Calculated properties

According to r2SCAN+rVV10, Cu3MoCl6 (No. 157) has a magnetic moment of 0.0 μB per atom.
At the r2SCAN level, Hf3Ni2IrAl3 (No. 189) shows a crystallographic density Dx of 10.61 g/cm^3, an energy relative to competing phases of 23 meV per atom, an atomization energy per atom of 5.89 eV atom⁻¹ and a Fermi-level density of states of 0.52 per eV per atom.
According to r2SCAN+U fit to orders, Ba2FeO4 (No. 64) has a magnon bandwidth from energy mapping of 114 meV and a Curie-Weiss temperature from energy mapping of 354 K.
According to PBEsol, FeCo2Be (Fm-3m) (remark: metallic, and in good metals electrons carry most of the heat) has an average sound velocity vm of 4.22 km/s, a maximum sound velocity over all directions of 7.49 km/s, a slowest speed of sound in any crystal direction of 2.95 km/s, a polycrystalline acoustic impedance of 53.9 MRayl and a κ_min (Cahill, 300 K) of 1.40 W/(m·K).
According to r2SCAN, CsKFe4O7 (No. 186) has a maximum atomic magnetic moment μ_max of 3.50 μB, a net magnetization of 0.00 T and a ferromagnetic stabilization energy relative to the lowest competing magnetic order of -391 meV per magnetic atom.
At the PBE level, Cs2ZrBi2 (No. 72) shows a formation energy per atom of -0.4 eV atom⁻¹.
According to r2SCAN, AgMg(SO4)2 (No. 12) has a calculated band gap Eg of 0.3 eV.
At the r2SCAN+U level, CuMnWCl6 (No. 143) shows a formation energy per atom of -1.1 eV atom⁻¹.